Simulation summary

CoPtF6 (cobalt platinum fluoride) [P-31c, #163], neutral cobalt interstitial, supercell size: 48 atoms, reference: pure elements by r2SCAN+rVV10 (remark: doubtful: it includes the strain energy of another functional's geometry) => formation enthalpy 0.62 eV
CeMn2Si2 (cerium manganese silicide) [I4/mmm, #139] by SevenNet-0 (machine-learned potential) => volume 16.2 Å^3/atom
Ti4TaRu [C2/m] by vdW-DF3-opt1 => density of states N(E) averaged over approximately EF ± 0.2 eV 1.206 states/eV per atom
Ba3Hf2ZrO9 (barium hafnium zirconium oxide) [P-3m1, #164], substitutional bismuth impurity at the hafnium site, on 1 of 6 sublattice sites by hybrid DFT (HSE06) => calculated widest DOS gap near the Fermi level EF 1.997 eV, calculated gap between the highest occupied and lowest unoccupied levels 1.304 eV, total magnetization of the cell 1 Bohr magnetons, largest on-site spin moment 0.193 Bohr magnetons
ilmenite-type MgGeO3 [R-3], S substituting for O, 16.7% S by hybrid DFT (HSE06) => lattice constant a 5.164 Å, cell parameter along the c axis 15.59 Å, avg. dopant–NN distance (4 neighbors) 2.519 Å, ΔV/V (per-atom volumes) 21.26 %
cadmium(II) oxide [P63/mmc, #194], (0001) facet, t_film = 11.8 Å by TASK => valence band maximum below the vacuum level 4.87 eV
ZrTa2Pt2Se10 (zirconium tantalum platinum selenide) [P3m1, #156], substitutional antimony impurity at the platinum site (site 2 of 2), on 1 of 6 sublattice sites by r2SCAN+D3(BJ) => density of states N(E) averaged over approximately EF ± 0.4 eV 0.336 states/eV per atom
MgYAg6 [C2/m], Ta substituting for Y, 1 in 4 by r2SCAN+SOC => density of states N(E) averaged over approximately EF ± 0.4 eV 0.345 states/eV per atom
Fe6PdNi5 [Cmmm], (010) surface, 5.3 Å film by DFT (r2SCAN) => work function Φ 4.66 eV
Zr2Ti4CrN7 (zirconium titanium chromium nitride) [I4/mmm, #139], substitutional manganese impurity at the titanium site (site 1 of 2), 25% Mn-doped by DFT (PBEsol) (remark: not the ground state) => density of states N(E) averaged over approximately EF ± 0.4 eV 0.443 states/eV per atom, spin polarization P close to the Fermi level -3.93 %, total magnetization of the cell 5.114 Bohr magnetons, largest on-site spin moment 2.642 Bohr magnetons
MnPt3O6 (manganese platinum oxide) [Cmmm, #65] by DFT (r2SCAN) (remark: not the ground state) => largest on-site spin moment 4.397 Bohr magnetons
ScAlTa2O8 (scandium aluminum tantalum oxide) [P2/m, #10] by DFT (r2SCAN) => lattice constant a 4.638 Å, unit-cell edge length b 3.058 Å, cell parameter along the c axis 9.363 Å
CsFeGaF6 [P312], (11-20) surface, 10.8 Å film by DFT (r2SCAN) => calculated band gap Eg 1.19 eV
Ag2GeSTe2 [Cmc21], (100) surface, 6.5 Å film by DFT (r2SCAN) => electron affinity χ 4.27 eV
Ga7As5Sb2 [R3m] by PET-OMat-S+D3(BJ) (machine-learned potential) => bulk modulus K 60 GPa
intermetallic La2Pt6Zn [P-3m1, #164], (0001) facet, t_film = 6.1 Å by DFT (r2SCAN) => surface energy γ 0.87 J/m2